First-principles data

zinc-blende BN, V_N–C_B pair, charge +1, C3v symmetry, atom: the defect's C, with 3 N as neighbours by r²SCAN → single-atom spring constant k_max along the stiffest direction with all other atoms clamped 36.9 eV/Å², on-site force constant along the intermediate principal axis (all other atoms fixed) 36.4 eV/Å², minimum principal value of the onsite force-constant tensor Φii (all other atoms clamped) 18.4 eV/Å²
wurtzite GaN (P6₃mc, #186), F_N defect, charge 0, C1 symmetry, atom: the defect's F, with 3 Ga as neighbours by r²SCAN → single-atom spring constant k_max along the stiffest direction with all other atoms clamped 12.8 eV/Å², on-site force constant along the intermediate principal axis (all other atoms fixed) 7.35 eV/Å², minimum principal value of the onsite force-constant tensor Φii (all other atoms clamped) 2.55 eV/Å²